Simulation summary

HSE06+D3 gives a 2D form of triclinic GaSe2 (P-1) (1L nanosheet) a theoretical min. direct gap of 1.617 eV and a hole effective mass (harmonic mean over directions) of 1.661 m_0.